[r²SCAN] MoWS2Te2 (P-6m2, #187), -1% uniaxial strain along [0001]: calculated band gap = 0.00 eV